When the complex formed by an Al substitutional and an Au substitutional in Si (charge 0, spin 1, about C3v symmetry, nucleus: Si with 4 Si at 2.36 to 2.37 Å, 5.78 Å from the atom with the most spin, mean of 3 alike) is calculated with DFT-HSE06 (remark: the ground state is unsure; the isotropic part lacks core polarization), the principal ²⁹Si hyperfine value (smallest in size) is -3.89 MHz, the principal ²⁹Si hyperfine value (middle in size) is -4.05 MHz and the principal ²⁹Si hyperfine value (largest in size) is -8.49 MHz.